Calculated properties

m-O2Zr, O-site Cl (Cl_O), oxygen site having 3 zirconium neighbours, mean distance 2.09 Å, excess of spin-up over spin-down worth 0 μB at charge +1 and 1 μB at charge 0 by HISS + one-dimensional multiphonon theory with HSE06 coupling (remark: from an extrapolated curve; near or past the s-wave limit, so it only shows fast capture; such values missed their lab check badly, and real capture can be far faster) -> electron trapping cross-section at 300 K, direct multiphonon mechanism, trap charge +1 before capture 7.7e-13 cm²
near-interface Si vacancy bearing 4 H atoms in the Si3N4/Si(001) stack, Si side of interface 1, d = 3.8 Å by HISS (remark: one site in one model; one charge is only metastable; the same calculation in HSE06 missed its lab check) -> Fermi energy relative to the Si VBM at which charge states +2 and 0 are equally stable -0.09 eV, Fermi energy relative to the Si VBM at which charge states +1 and 0 are equally stable -0.25 eV
RhCl(PF3)2 adsorbed on Rh(100) by r2SCAN+rVV10//rev-vdW-DF2 (remark: the same calculation in rev-vdW-DF2 missed its lab check on binding energies; a bond is so stretched that an adsorbate may be little more than its pieces; some starts fell apart, so it may be short-lived) -> harmonic Gibbs free energy of adsorption at 10 Pa and 200 °C -3.21 eV, harmonic Gibbs free energy of adsorption at 10 Pa and 300 °C -2.93 eV, harmonic Gibbs free energy of adsorption at 10 Pa and 400 °C -2.66 eV
cleavage of the Si–N bond by H3PO4 in water for the SiF3-NHBH2 cluster model of SiBN, 3 extra explicit H2O, [etchant] = 1 M, associative pathway by LC-ωPBE-D3(BJ)/SMD//B3LYP-D4 (remark: this method missed its lab check; in ωB97M-V/SMD it lies below a neighboring minimum, so is no barrier from that side) -> G(TS3, Si-N breaking) − ΣG(isolated reactants) at 25 °C 30.8 kJ mol⁻¹
amorphous In-Ga-Zn oxide (In:Ga:Zn = 2:3:1), O atom (bonded to 1 In and 2 Ga; 2.56 Å from the defect) at interstitial H (charge -1; as H on metal; nearest metals Ga at 1.9 Å, In at 1.9 Å, Ga at 3.0 Å, Ga at 3.2 Å and Ga at 3.3 Å) by r2SCAN (remark: such values missed their lab check; a learned potential made the glass; usually not the lowest form at this charge) -> ¹⁷O quadrupolar coupling constant C_Q 4.97 MHz, quadrupolar asymmetry parameter ηQ 0.07
W at the Σ13 (431)[-111] STGB in fcc Cu, 0.98 nm² per solute atom by PBEsol (remark: only its sign in r2SCAN was checked against measurements) -> change in ideal work of separation per segregant atom, Rice-Wang thermodynamic model, segregant at its most favourable site on either fracture surface (negative if embrittling) 0.09 eV
amorphous In-Ga oxide (In:Ga = 1:2), O atom (bonded to 3 In; 2.99 Å from the defect) at an O vacancy holding one H (charge -1; as H on metal; the missing O was bonded to 3 Ga; nearest metals Ga at 1.6 Å, Ga at 2.1 Å, Ga at 2.9 Å, In at 3.1 Å and In at 3.4 Å) by r2SCAN (remark: not checked against measurements; a learned potential made the glass; metals trap two of the electrons, and in HSE06 such forms are almost never as stable as charge +1; includes a lasting rearrangement of the glass; without the cell's charged background, about 0.2 eV higher per unit of positive charge; with the core hole its sign may differ) -> O 1s BE shift (initial state only) vs. mean O BE of the defect-free film -0.43 eV, O 1s BE shift (initial state only, same atom, defective minus pristine) -0.13 eV
wurtzite GaN, vacancy–S defect pair (Va_Ga–S_N), net spin moment: 2 μB for charge 0, 1 μB for charge -1 by HSE06 -> ΔQ (0/-1) 1.63 amu^½ Å, peak atomic displacement for the 0/-1 charge-state pair 0.10 Å
monoclinic HfO2, Zr–S defect pair (Zr_Hf–S_O), charge -1, spin 1/2, on the O site with 3 Hf at a mean 2.08 Å, about C1 symmetry, nucleus: Hf with 7 O at 2.05 to 2.27 Å, 3.16 Å from the atom with the most spin by DD-PBE0 on HSE06 geometries -> spin-up minus spin-down electron count in the atom's Voronoi cell 0.103 electrons
MoF6 + CH3C(O)OH → Mo(CH3C(O)O)F5 + HF (protonolysis, gas phase) by ωB97X-D3(BJ) -> r_Mo–O (new bond in product 1) 1.81 Å, Mayer bond order of the new Mo-O bond in the first product 1.09, Hirshfeld charge q(Mo) in the first product 1.11 e, length of the new hydrogen–fluorine bond in the second reaction product 0.93 Å, Mayer bond order (MBO) of the newly formed H–F bond in the second product 0.97
Al2AsSb in P-4m2, no. 115, Al-site Mg (Mg_Al), ordered phase of the alloy by HSE06 (remark: a lower state may be missing; a further charge may be stable; not checked against measurements) -> max. stable charge state q 0.00 e, lower end of the stable charge-state range -1 e
V_O near the a-HfO2/1L-WSe2 interface, within a-HfO2, 2.5 Å beyond interface 1, first shell of 3 Hf by TASK (remark: one site in one model; one charge is only metastable; the defect moves or rebonds away from this site; a lower structure may be missing; the same calculation in HSE06 missed its lab check) -> +2/+1 transition energy above the valence-band top of single-layer WSe2 2.21 eV, +2/0 transition energy above the valence-band top of single-layer WSe2 1.96 eV
InGaZnO4 quenched into the amorphous state at 3 K ps⁻¹, In atom (with a share of the trapped electrons; neighbours O at 2.05, 2.20 and 2.29 Å; H at 1.79 Å; nearest metal In at 2.85 Å; 1.79 Å from the defect) at an O vacancy with one H 2.9 Å away (charge -1; as H on metal; the missing O was bonded to 3 In; the metals nearest to the vacant site are In at 1.9 Å, In at 1.9 Å, In at 2.0 Å, Zn at 2.9 Å and Ga at 3.5 Å) by r2SCAN (remark: not checked against measurements; a learned potential made the glass; metals trap two of the electrons, and in HSE06 such forms are almost never as stable as charge +1; includes a lasting rearrangement of the glass; without the cell's charged background, about 0.2 eV higher per unit of positive charge; with the core hole its sign may differ) -> In 1s BE shift (initial state only) vs. mean In BE of the defect-free film 0.47 eV, In 1s BE shift (initial state only, same atom, defective minus pristine) 0.20 eV
sphalerite-structure GaN:(Mg,Ta) with 8.33 at.% Mg and 4.17 at.% Ta relative to all cations, unstressed, disorder represented by a single Ga42Mg4Ta2N48 quasirandom cell by r2SCAN+rVV10 -> effective coordination number (ECN) of N 3.9, average bond distance of N to its bonded neighbors 1.953 Å
a-InGaZnO (In:Ga:Zn = 2:1:3), Ga atom (bonded to 4 O; 3.34 Å from the defect) at an O vacancy holding one H (charge -1; as H on metal; the missing O was bonded to 1 In, 1 Ga and 1 Zn; nearest metals Zn at 1.7 Å, Ga at 1.7 Å, In at 2.3 Å, In at 2.8 Å and Zn at 3.2 Å) by r2SCAN (remark: such values missed their lab check; a learned potential made the glass; it may ionize in a larger cell; metals trap two of the electrons, and in HSE06 such forms are almost never as stable as charge +1) -> ⁷¹Ga C_Q 18.3 MHz, quadrupolar asymmetry parameter ηQ 0.86
the reaction SiBr* + H* → HBr* + Si* on Si-terminated ZrSi2(021) (axes c < a < b) by harmonic transition-state theory on optB88-vdW//rev-vdW-DF2 (remark: the same calculation in rev-vdW-DF2 missed its lab check on barriers; only an estimate, as no saddle converged) -> log10 of the forward rate constant in s⁻¹ at 200 °C, per site at unit coverages -5.3, log10 of the forward rate constant in s⁻¹ at 300 °C, per site at unit coverages -2.1, log10 of the forward rate constant in s⁻¹ at 400 °C, per site at unit coverages 0.1, base-10 logarithm of the per-site reverse rate constant in s⁻¹ at 300 °C and unit coverages 10.4
H-covered Ge(100)-p(2×1) with all dimers doubly occupied (one H per dimer Ge), reacted O3 (turned into HO3 (with H from the slab, on Ge)), coverage 0.78 × 10¹⁴ cm⁻² by r2SCAN on r2SCAN+rVV10 geometries (remark: other products may be lower) -> E_vac(with adsorbate) − E_vac(without adsorbate) 0.55 eV
CH3CHOH adsorbed on CH2CHCH2-precovered Ru(0001) with 2.9 CH2CHCH2 per nm², slab area 1.02 × 10⁻¹⁴ cm² per cell by rev-vdW-DF2 -> net atoms-in-molecules (AIM) charge of the adsorbate -0.32 e, work function shift upon adsorption -0.14 eV, highest unscaled harmonic adsorbate frequency ω_max 3385 cm^-1
hexagonal La2O3 in P-3m1, Y on La's site next to Zr on La's site, charge 0, spin 1/2, about Cs symmetry, nucleus: O with 1 Zr at 2.06 Å and 3 La at 2.45 to 2.94 Å, 2.06 Å from the atom with the most spin by HSE06 (remark: this charge is never the stable one) -> net p-electron spin within the atom's projector augmented-wave sphere 0.004 electrons
α-cristobalite SiO2(101) with 4.9 single silanols per nm², band of the O-H stretch of weakly hydrogen-bonded OH bonded to Si (the lower in wavenumber of 2 such; one mode per cell) at the reacting site before the step O-HfI3* + H2S → O-HfI2(SH)* + HI (earlier: HfI4 binds at O-H and loses I as HI), 1.6 nm² cell by r2SCAN+rVV10 (remark: such values missed their lab check in r2SCAN+rVV10; rough for a hydrogen-bonded group) -> anharmonic wavenumber estimated from a Morse potential 3393 cm^-1
zincblende CdTe, vacancy–Br defect pair (Va_Cd–Br_Te), charge -1, atom: Br with 3 Cd at 2.84 Å, part of the defect by PBEsol ΔSCF on r2SCAN geometries (remark: such values missed their lab check, which had only other elements) -> Br 3d binding energy minus that of bromine substituting for tellurium in charge state +1 -0.64 eV
oxygen vacancy near the Al2SiO5/GaN(0001) interface, GaN(000-1) N-face/amorphous Al2SiO5, interface 2, 2.5 Å into the Al2SiO5, site with 1 Al + 1 Si nearest neighbours by TASK (remark: one site in one model; a metastable level in HSE06; not converged with the cell's size; the same calculation in HSE06 missed its lab check) -> ε(+1/0) − E_VBM, GaN 1.79 eV
theta-Al2O3 in C2/m, no. 12, Mg–F defect pair (Mg_Al–F_O), charge -1, spin 1/2, on the O site with 3 Al at a mean 1.83 Å and the Al site with 6 O at a mean 1.93 Å, about C1 symmetry, nucleus: Al with 3 O at 1.77 to 1.80 Å and 1 F at 1.89 Å, with the most spin by HSE06 (remark: this charge is never the stable one; the isotropic part lacks core polarization) -> isotropic ²⁷Al HFCC 609 MHz, axial part b of the aluminum-27 hyperfine interaction (A∥ = A_iso + 2b) 26.5 MHz
one F atom on substrate-free graphene with a hexagonal six-vacancy cluster and O_C substitutions at its 6 rim sites, at the landing position by r2SCAN+rVV10 -> maximum guest harmonic frequency in the rigid-sheet approximation 539 cm^-1, harmonic frequency of the adsorbate's 2nd highest mode (frozen substrate) 281 cm^-1, harmonic frequency of the adsorbate's 3rd highest mode (substrate held fixed) 250 cm^-1